Ta7Mo2Bi (space group P4/nmm) by r2SCAN+rVV10 → mean atomic volume 18.6 Å^3/atom